Crystal & System & Functional & Remark & Result \\
\hline
the gas-phase reaction PCl2 → PCl + Cl & - & a collision-limit estimate on CCSD(T)//PBE0-D3(BJ) & not checked against measurements & log10 of an upper bound on the high-pressure rate constant in s⁻¹ at 200 °C -18.5; log10 of an upper bound on the high-pressure rate constant in s⁻¹ at 300 °C -12.5; log10 of an upper bound on the high-pressure rate constant in s⁻¹ at 400 °C -8.3 \\
ZnEt2 adsorbed on bare bixbyite In2O3(111) & coverage 0.56 per nm², reacted: split into ZnC2H5 (on O) and C2H5 (on O), 1 Zn-C bond opened & rev-vdW-DF2//r²SCAN+rVV10 & not checked against measurements; electrons probably enter the slab's conduction band, so it's sensitive to the cell and method; other products may be lower & ΔE$_{ads}$, reactive, from the gas phase (exothermic < 0) -2.76 eV \\
zinc-blende GeSi & vacancy–H complex ($\mathrm{Vac_{Si}}$–$\mathrm{H_{i}}$), an ordered alloy, charge 0, Cs symmetry, local vibrational mode: the 2nd highest of 3, a bend or wag of H across its bond to Ge & HSE06 at r²SCAN's lattice & - & vibrational wavenumber in the harmonic approximation using a cell with 64 sites and a single k point 564 cm⁻¹ \\
Al(C$_2$H$_5$)F(ads) on IrAl(110) with Al/Ir termination & - & rev-vdW-DF2 & - & net Bader charge of the adsorbate 0.49 e; ΔΦ upon adsorption (1 adsorbate per 1.02 nm²) -0.17 eV; highest harmonic wavenumber of the adsorbate 2974 cm⁻¹ \\
reaction Ru(CH2CHCHCH2)(PhEt)* → Ru(CH2CHCHCH)(PhEt)* + H* on Ru(0001) precovered with 10.1 H per nm² & 1.59 nm² cell, PhEt: ethylbenzene & harmonic transition-state theory on RPBE//rev-vdW-DF2 & the barrier may be far too high, as the path may not begin at the reactant's lowest pose; the search may have missed a lower arrangement of the layer; may be too fast, as any rise to the separated fragments isn't counted & log10(k$_f$/s⁻¹) at 200 °C 1.0; log10(k$_f$/s⁻¹) at 300 °C 3.1; log10(k$_f$/s⁻¹) at 400 °C 4.5; log10 of the reactive sticking probability at 300 °C, assuming no blocking by the layer -15.5 \\
defect complex of Sn_In and H near the interface of amorphous Al$_2$O$_3$ on amorphous In$_3$GaZn$_2$O$_8$ & at a depth of 0.0 Å in amorphous Al$_2$O$_3$ from interface 1 & r2SCAN & one site in one model; not checked against measurements & energy required to remove the H atom to a free neutral atom at fixed defect charge +1 1.74 eV; dissociation energy for release of a free H atom, E$_F$ = E$_{VBM}$ of a-In$_3$GaZn$_2$O$_8$ 4.32 eV; energy released on binding a free H atom, with the Fermi level at mid-gap of amorphous In$_3$GaZn$_2$O$_8$ 3.73 eV; hydrogen binding energy (positive when bound, relative to the free atom) for E$_F$ at the bottom of the conduction band of amorphous In$_3$GaZn$_2$O$_8$ 3.14 eV \\
substrate-free Hf$_{0.5}$Zr$_{0.5}$O$_2$ film 5 cation layers thick, cut parallel to the (201) plane of the antipolar Pbca crystal & Miller indices referred to a 10.0 × 5.2 × 5.1 Å cell, alternating Hf and Zr planes, clean surface & one-shot HSE06 on r²SCAN+rVV10 orbitals and geometries & not checked against measurements; it may have no barrier to the lower form; only metastable; the k-mesh can miss a band edge & electron affinity from the bulk band edge for the surface with the higher vacuum level 2.13 eV; electron affinity from the bulk CBM at the surface with the lower vacuum level 1.79 eV \\
reaction CH3CHCHC* → CH2CHCHC* + H* on Si-terminated ZrSi2(021) (axes c < a < b) & - & harmonic transition-state theory on optB88-vdW//rev-vdW-DF2 & the same calculation in rev-vdW-DF2 missed its lab check on barriers & log10(k$_f$/s⁻¹) at 200 °C 0.0; log10(k$_f$/s⁻¹) at 300 °C 2.4; log10(k$_f$/s⁻¹) at 400 °C 4.0; log10 of the backward rate constant in site⁻¹ s⁻¹ at 300 °C and unit coverages 0.2 \\